With LDA+SOC, we obtain for Hf5Zn4Al (P4/mmm) a DOS near E$_F$ (about ±0.2 eV) of 0.507 states/eV per atom.
Calculations on tetragonal C$_5$Ti$_4$ (I4/m) with N12 yield a DOS near E$_F$ (about ±0.2 eV) of 0.371 states/eV per atom.
With SCAN, we obtain for orthorhombic IrSi (biaxial ε$_∥$ = +0.5%, (001) plane) a DOS near E$_F$ (about ±0.2 eV) of 0.421 states/eV per atom.
With r²SCAN+SOC, we obtain for cubic Cu$_3$Pt (Pm-3m) (uniaxially strained by +3% along [110], zero transverse strain) a DOS near E$_F$ (about ±0.2 eV) of 0.449 states/eV per atom.
With PBEsol, we obtain for Heusler Co$_2$FeGa (biaxial ε$_∥$ = -0.8%, (001) plane) a DOS near E$_F$ (about ±0.2 eV) of 0.296 states/eV per atom, a mean Fermi velocity ⟨v$_F$⟩ of 5.754 10⁵ m/s, a near-E$_F$ spin polarization of 45.80 %, a maximum local spin moment of 2.715 μ_B, an elastic strain energy of 1.161 meV/atom and a mean in-plane stress (negative in compression) of -1.888 GPa.
Calculations on In4NPBi2 (P3m1) with PBEsol yield a DOS near E$_F$ (about ±0.2 eV) of 0.404 states/eV per atom.
Calculations on orthorhombic Cu$_2$TaW$_3$ (Cmmm) (+3% uniaxial deformation along [010]) with PBEsol yield a DOS near E$_F$ (about ±0.2 eV) of 0.694 states/eV per atom, an elastic strain energy of 10.61 meV/atom and a uniaxial normal stress (compression negative) of 7.879 GPa.
Calculations on Y3Ir2AgIn3 (P-62m) (at 8 GPa) with optB88-vdW yield a DOS near E$_F$ (about ±0.2 eV) of 0.641 states/eV per atom.